First-principles data

Task: estimate the r²SCAN+U result for MnFeF5 (space group P-1).
Answer: max. atomic moment 4.15 Bohr magnetons, saturation magnetization 0.00 T and magnetic energy difference ΔE = E_other − EFM (lowest-energy other order) -86 meV per magnetic atom

Task: estimate the r2SCAN result for ZrTa2C2 (space group R-3m).
Answer: ΔHf -0.72 eV/atom

Task: estimate the r2SCAN result for OsZn3 (space group P6_3/mmc).
Answer: density ρ 11.83 g/cm^3, E_coh per atom 3.04 eV/atom and Fermi-level density of states 0.351 per eV per atom

Q: What does r2SCAN give for AcZr5Ga3 (space group P6/mmm)?
A: The ΔHf is -0.19 eV/atom.

Q: What does r2SCAN give for Cs5BaMg6Mn6Bi12 (space group Pmmm)?
A: The max. atomic moment is 4.35 Bohr magnetons, the saturation magnetization is 0.28 T, the magnitude of the spin polarization at the Fermi level is 100 % and the magnetic energy difference ΔE = E_other − EFM (lowest-energy other order) is 12 meV per magnetic atom.

Task: estimate the r²SCAN+U+rVV10 result for MoF4 (space group C2/c).
Answer: bulk modulus B 27 GPa

Q: What does r2SCAN give for the alpha-cristobalite AlPO4 (110) surface?
A: The surface energy γ is 0.94 J/m².

Task: estimate the r²SCAN+rVV10 result for NiAu4S3 (space group C2).
Answer: density ρ 9.75 g/cm^3, ΔE vs. competing phases 149 meV/atom, E_coh per atom 3.72 eV/atom and Fermi-level density of states 0.22 per eV per atom

Q: What does r2SCAN give for wurtzite-stannite Cu2CdGeS4?
A: The density ρ is 4.62 g/cm^3, the ΔE vs. competing phases is -4 meV/atom and the E_coh per atom is 3.59 eV/atom.
In the lab, it shows a density of 4.6 g/cm³ (orthorhombic, from X-ray cell).

Task: estimate the r²SCAN+U+rVV10 result for Bi2Ni2O5 (space group C2/m).
Answer: magnetization M 0.00 μ_B/atom

Task: estimate the r2SCAN result for Ti7Mn8Ga (space group Pm-3m).
Answer: ΔHf -0.15 eV/atom

Task: estimate the r²SCAN+U result for MnCrO2 (space group I-42d).
Answer: ΔHf -1.70 eV/atom